Calculated properties

At the BEEF-vdW, on RPBE's structures level, the (100) surface plane of Pb3In3RhNi5 in Pmm2, No. 25 shows an adsorption energy ΔE_H calculated with the BEEF-vdW functional of -0.48 eV.

At the r2SCAN+rVV10, against HSE06's band edges level, an interstitial H atom (H_i) in AlGaSb2 in P-4m2, No. 115 shows a depth ΔE of the deepest defect level from the closer of Ec and Ev of 0.42 eV, a defect donor level below the conduction band edge of 0.68 eV, an acceptor CTL w.r.t. VBM of 0.42 eV and a ΔE_form(H_i, q = +1) at the VBM of 1.51 eV.

According to DFT (r2SCAN), Ga2Au3Y in C2/m, No. 12 has a formation energy from the elements of -0.58 eV/atom.

According to DFT (r2SCAN), SnAl8Mg15Ag8Te32 in I-4, No. 82 has a formation energy from the elements of -0.70 eV/atom.

At the QSGW with the vertex level, MgSnP2 in I-42d shows an Eg (QSGW with vertex corrections) of 2.24 eV and a minimum direct band gap from QSGW with vertex corrections of 2.24 eV.

According to DFT (r2SCAN), the (104) surface of Sc2Mg5In in Amm2 has a γ_surf of 1.00 J m-2.

At the the study of adsorption in HSE06 (starting from r2SCAN+rVV10's structures) level, the (100) surface of HgCo(SeCN)4 in I-4 shows a CO adsorption energy (HSE06) of 0.00 eV.

According to PBEsol, from the Fermi surface, Ni3Cu2Al in P-3m1 has a ⟨ωp⟩ of 3.38 eV.

At the r2SCAN+rVV10 level, Ca4N2HI in R-3m shows a volume per atom of 19.1 A^3/atom.

At the DFT (r2SCAN) level, Ga2Ca5N4 in Cmce, No. 64 shows a formation energy from the elements of -0.93 eV/atom.

At the DFT (r2SCAN) level, WHf7O16 in Fm-3m, No. 225 shows a B0 of 275 GPa.

According to r2SCAN+rVV10, the (101) surface plane of AlZn2AgTe4 in I-42m, No. 121 has a γ_surf of 0.50 J m-2.

According to HSE06 with spin-orbit coupling, Sn2ZnMgAs4 in I-4, No. 82 has a minimum direct gap minus fundamental gap from HSE06 with spin-orbit coupling of 0.00 eV and an Eg(HSE06) − Eg(HSE06+SOC) of 0.10 eV.

At the DFT (r2SCAN) level, CdPd5Mg2 in Pbam, No. 55 shows a formation energy from the elements of -0.55 eV/atom.

At the DFT (r2SCAN) level, SnZrY in I4/mmm, No. 139 shows a site magnetic moment (max.) of 0.67 μ_B, a μ_0M_s of 0.22 T, a Fermi-level spin polarization magnitude of 12 % and an energy advantage of parallel spin alignment over the best alternative arrangement of 21 meV per magnetic atom.

According to r2SCAN+rVV10, Cs2GeO2Se in P-1, No. 2 has a ρ of 4.64 g/cm³, an energy relative to competing phases of 17 meV/atom and an atomisation energy per atom of 3.99 eV/atom.